DFT results

compound & symmetry & case & experimental value & functional & remark & energy of formation [eV/atom] \\
\hline
rubidium copper vanadium oxide Rb2CuVO4 & Cmc21 & - & - & PBE+U & - & -1.99 \\
KCdWNbO6 & F-43m & - & - & TPSS & - & -1.96 \\
manganese iron aluminum oxide MnFe2Al2O7 & Cc & - & - & PBE+U & - & -2.44 \\
In2B3As5 & Imm2 & - & - & GGA-PBEsol & - & 0.15 \\
ordered Cd0.75Hg0.25Se & R3m & - & - & GGA-PBEsol & - & -0.47 \\
cadmium mercury zinc oxide CdHg2Zn3O6 & Cm & - & - & SevenNet-l3i5+D3(BJ) (machine-learned potential) & - & -0.94 \\
ordered In0.5Ga0.5Sb0.5As0.5 & P3m1 & - & - & optB88-vdW & - & -0.14 \\
ordered SrHf0.5Ti0.5O3 & P4/mmm & - & - & TPSS & - & -3.31 \\
MgCuO2 & P3m1 & P3m1 order with 38% unlike pairs & - & GGA-PBEsol & - & -1.62 \\
thulium vanadium phosphide TmVP4 & Pbam & - & - & GGA-PBE & - & -0.52 \\
rubidium yttrium tin oxide RbYSn2O6 & I-42m & - & - & MACE-MPA-0 (machine-learned potential) & - & -2.14 \\
ordered K3Ta0.5Nb0.5O8 & C2 & - & - & DFT-LDA & doubtful: it includes the strain energy of another functional's geometry & -1.69 \\
tin zinc selenide SnZnSe2 & R-3m & - & - & AM05 & doubtful: it includes the strain energy of another functional's geometry & -0.40 \\
CoCuAl2 & P2/m & - & - & revPBE & doubtful: it includes the strain energy of another functional's geometry & -0.15 \\
rhombohedral bismuth(III) selenide & R-3m & - & formation enthalpy -139.95 kJ/mol & DFT-LDA & - & -0.32 \\
Ti3CrN4 & C2/m & - & - & r²SCAN & doubtful: it includes the strain energy of another functional's geometry & -1.62 \\
Na9Ga4 & Cmcm & - & - & GGA-PBEsol & - & 0.01 \\
Ta2CN & P3m1 & - & - & GGA-PBEsol & doubtful & -0.43 \\
ordered HgS0.5Se0.5 & P3m1 & - & - & TPSS & doubtful: it includes the strain energy of another functional's geometry & -0.14 \\
MgZn2SSe2 & P3m1 & - & - & PET-OMat-S (machine-learned potential) & - & -0.94 \\
B8NAs4Sb3 & P3m1 & - & - & DFT-LDA & - & 0.30 \\
Cd4S3Te & P3m1 & - & - & GGA-PBEsol & - & -0.52 \\
Pd-Ni-Cu-Ga compound PdNiCu4Ga4 & P4mm & - & - & PW91 & - & -0.12 \\
Ni-Fe compound NiFe & P4/nmm & Cmme symmetry before relaxation & - & GGA-PBE & - & -0.02 \\